According to PBEsol, ordered Ta0.5Nb0.5W (space group No. 123) has an average DOS within approximately ±0.2 eV of the Fermi level of 0.685 states/eV per atom, an average v_F of 6.643 10⁵ m/s, a G_H of 81.78 GPa, an aggregate Young's modulus Y (VRH) of 221.9 GPa, an elastic constant C11 of 392.2 GPa and an elastic constant C12 of 189.5 GPa.
According to PBEsol, a NiNb2As(010) slab (space group No. 11) (thickness t = 7.2 Å) has an average DOS within approximately ±0.2 eV of the Fermi level of 0.958 states/eV per atom.
At the r²SCAN level, an In4Au3Sb2(100) slab (space group No. 71) (thickness t = 9.3 Å) shows an average DOS within approximately ±0.2 eV of the Fermi level of 0.344 states/eV per atom.
According to PBEsol, the (10-11) surface of Pd2CuIn4 (space group R-3m) (7.3 Å film) has an average DOS within approximately ±0.2 eV of the Fermi level of 0.443 states/eV per atom.
According to GAM, a (101)-oriented slab of AuTa (slab thickness ca. 12 Å, Miller indices {111} referred to the underlying cubic lattice) has an average DOS within approximately ±0.2 eV of the Fermi level of 0.797 states/eV per atom.
According to HSE06, a SnCo2Zr2(110) slab (space group No. 65) (thickness t = 7.4 Å) has an average DOS within approximately ±0.2 eV of the Fermi level of 0.455 states/eV per atom.
At the vdW-DF3-opt2 level, Pt4Ag (space group I4/m) shows an average DOS within approximately ±0.2 eV of the Fermi level of 1.235 states/eV per atom.
According to r²SCAN, the (110) surface of Sc3Ru2Al (space group P4/mmm) (9.1 Å film) (remark: doubtful) has an average DOS within approximately ±0.2 eV of the Fermi level of 0.699 states/eV per atom.
According to PBEsol, a CuAg4(110) slab (space group No. 123) (thickness t = 8.1 Å) (remark: doubtful) has an average DOS within approximately ±0.2 eV of the Fermi level of 0.288 states/eV per atom.
According to LDA, a WTi2Si2(100) slab (space group No. 127) (thickness t = 9.7 Å) has an average DOS within approximately ±0.2 eV of the Fermi level of 0.788 states/eV per atom.
According to r²SCAN, NiZr3 (space group No. 63) has an average DOS within approximately ±0.2 eV of the Fermi level of 1.063 states/eV per atom.
At the r2SCAN+SOC level, Y3Ag2In (space group P4/mmm) shows an average DOS within approximately ±0.2 eV of the Fermi level of 0.640 states/eV per atom.
At the PBEsol level, a (101)-oriented slab of Mn2WTa3 (approximately 12 Å thick, {310} in cubic notation, with cobalt replacing the outermost manganese) shows an average DOS within approximately ±0.2 eV of the Fermi level of 0.852 states/eV per atom.
According to LDA, a V5Se2S2(001) slab (space group No. 12) (thickness t = 12.9 Å) has an average DOS within approximately ±0.2 eV of the Fermi level of 0.905 states/eV per atom.
According to MGGAC, lanthanum titanium trioxide (LaTiO3) (space group No. 12) has an average DOS within approximately ±0.2 eV of the Fermi level of 0.213 states/eV per atom.
According to HSE06, the (010) surface of Ni2AlP (space group P21/c) (8.2 Å film) has an average DOS within approximately ±0.2 eV of the Fermi level of 0.283 states/eV per atom.
According to optB88-vdW, Ru5NbSi4 (space group No. 123) (remark: doubtful) has an average DOS within approximately ±0.2 eV of the Fermi level of 0.358 states/eV per atom.
According to r²SCAN, Sn2IrLa6 (space group No. 189) has an average DOS within approximately ±0.2 eV of the Fermi level of 1.286 states/eV per atom.
At the HSE06 level, the (010) surface of Pd2Ni3GeSi3 (space group Amm2) (5.4 Å film) shows an average DOS within approximately ±0.2 eV of the Fermi level of 0.439 states/eV per atom.
According to WC, the (10-10) surface of Y6RuSb2 (space group P-62m) (7.0 Å film) has an average DOS within approximately ±0.2 eV of the Fermi level of 1.187 states/eV per atom.
At the r²SCAN level, a Zn2AuNi3(110) slab (space group No. 123) (thickness t = 4.0 Å) shows an average DOS within approximately ±0.2 eV of the Fermi level of 0.618 states/eV per atom.
According to HSE06, a Ni2CoB(110) slab (space group No. 63) (thickness t = 7.8 Å) has an average DOS within approximately ±0.2 eV of the Fermi level of 0.268 states/eV per atom, a spin polarization P close to the Fermi level of -15.83 % and a max. atomic spin moment m_s of 2.132 μ_B.
According to LDA, a (101)-oriented slab of NiPtTa4 (t ≈ 8 Å, outermost Ni atoms replaced with Pd) has an average DOS within approximately ±0.2 eV of the Fermi level of 1.021 states/eV per atom.
At the r²SCAN level, PtMo2Ti3 (space group No. 123) shows an average DOS within approximately ±0.2 eV of the Fermi level of 0.928 states/eV per atom.